Calculated properties

subsurface interstitial B under the Al-terminated Al3Ti(110) surface, 1.4 B atoms/nm², most stable site up to 2.15 Å deep; r2SCAN+rVV10 on rescaled rev-vdW-DF2 geometries (remark: the same calculation in rev-vdW-DF2 missed its lab check on pure metals); incorporation energy of B with μ_B = E(BH3) − 3/2 E(H2) (gas-phase molecules, negative when exothermic) -0.40 eV; energy relative to the B adatom -0.77 eV
SiF2N(CH3)2 adsorbed on Si-terminated Mo5Si3(110); RPBE//rev-vdW-DF2 (remark: the same calculation in rev-vdW-DF2 missed its lab check); formation energy w.r.t. CH4(g), NH3(g), SiH4(g), HF(g) and H2(g) -0.53 eV
bare (001) facet of the β polymorph of Mo2N, ordered monolayer of the carboxylic acid C13H26O2 (R-COOH → RCOO* + ½ H2, R = dodecyl), 3.69 molecules per nm², 2 per cell; optB88-vdW on rev-vdW-DF2 geometries (remark: this kind of calculation missed its lab check; r2SCAN+rVV10's magnetism here may be an artefact; such changes were mostly too negative; noisy by about 0.05 eV); change in work function after coating (Δφ) -0.91 eV
Sr,Mo-codoped polar orthorhombic ZrO2 (Pca2₁) with 6.25% Sr and 6.25% Mo on the cation sites, stress-free, one quasi-random Zr28Sr2Mo2O64 cell, uniform polarization reversal through the tetragonal structure; DFT (LDA) (remark: the same calculation in r2SCAN+rVV10 missed its lab check; probably an upper bound; real films switch at far lower fields); E_c (intrinsic, max. path slope, forward) 9.9 MV/cm; ideal coercive field from the steepest point of the switching energy profile, backward 10.1 MV/cm
bare (100) facet of MgO, ligand transfer O* + Htfac → O-H* + tfac* (tfac = trifluoroacetylacetonate), which hands tfac to a top Mg atom (originally bonded to 5 O), 1.41 nm² cell; r2SCAN+rVV10; length of the O–Mg bond formed in the reaction, in the product geometry 2.23 angstrom; length of the H–O bond formed in the reaction, in the product geometry 0.99 angstrom
gas-phase dissociative ionization e⁻ + TeCl(NHtBu) → TeCl⁺ + NHtBu + 2 e⁻; ωB97M-V//ωB97X-D3(BJ) (remark: not checked against measurements); thermochemical threshold at 0 K 11.11 eV
N on As's site with added H near the interface of Al2O3 on As-terminated In0.5Ga0.5As(001), 3.8 Å into the In0.5Ga0.5As from interface 1, the upper As-terminated (001) face of In0.5Ga0.5As against Al2O3; DFT-HSE06 (remark: one site in one model); net spin moment, q = 0 1 μB; largest Hirshfeld-projected spin on any one atom, an Ga atom, charge state 0 0.37 μB
(101) surface of α-cristobalite SiO2 with 4.9 Q³ silanols/nm², band of the bend of OH bonded to Hf and Si (one mode per cell) at the reacting site after the step Hf-O-H* + TiCl4 → Hf-O-TiCl3* + HCl (earlier: HfCl4 binds at O-H and loses Cl as HCl, then H2O replaces the grafted group's Cl with OH, releasing HCl (three times)), 1.6 nm² cell; r2SCAN+rVV10 (remark: not checked against measurements; the product may have lower forms); out-of-plane IR intensity per cell 130 km/mol
unmodified RuO2 (110) surface, ordered monolayer of the amine C4H11N (R-NH2 → RNH2*, R = butyl), 5.1 molecules per nm², 2 per cell; r2SCAN+rVV10 on rev-vdW-DF2 geometries (remark: not checked against measurements; r2SCAN+rVV10's magnetism here may be an artefact); substrate work function before coating 5.61 eV
CoSi [P2_13], freestanding 0.76-nm-thick (111)-oriented thin film, 12 atomic layers, unlike faces with the top one Co-terminated and cut 0.71 Å above the next Si layer, with 3 F atoms/nm² adsorbed in an ordered layer on the top face; RPBE on rescaled r2SCAN geometries (remark: functionals differ widely on its moments); maximum atomic magnetic moment 0.72 μB; minimum atomic magnetic moment m_min (negative when opposite to the largest moment) -0.38 μB; sum of local magnetic moments per 25-atom cell 4.22 μB
hydroxylated α-Al2O3(0001) surface with 15.3 nm⁻² of bridging OH, reaction O-H* + SiH3Me → O-SiH2Me* + H2 (first ligand exchange), 1.37 nm² cell; r2SCAN+rVV10; outward dipole of the supercell after the reaction and removal of any gaseous by-product, minus that of the pre-reaction surface -0.10 e Å
P-site-doped GaP (F-43m) with 7.7×10²⁰ Ge atoms per cm³ (3.12% of that sublattice), periodic array of neutral dopants, at the undoped r2SCAN lattice, no spin-orbit coupling; HSE06 on r2SCAN geometries (remark: not checked against measurements); Ω_cell × rms hole–dopant matrix element M_kk′ for k and k′ 0.58 Å⁻¹ apart at 0.27 eV from the band edge 120 eV Å³